First-principles data

tetragonal strontium magnesium molybdate by DFT-r2SCAN → density 5.30 g/cm³, energy above competing phases -37 meV/atom, cohesive energy 5.69 eV/atom